First-principles data

Au self-diffusion along the Σ5 (310)[001] symmetric tilt grain boundary in fcc Au / RPBE (remark: the same calculation in r2SCAN missed its lab check; may depend on the cell's width) / activation energy including any defect formation (along [1-30]) 0.43 eV / activation energy in the easiest direction minus the bulk's -0.44 eV
Ga diffusion along the Σ5 (210)[001] symmetric tilt grain boundary in fcc Al / DFT-r2SCAN (remark: this method missed its lab check) / activation energy including any defect formation (along [001]) 0.74 eV / activation energy including any defect formation (along [1-20]) 0.96 eV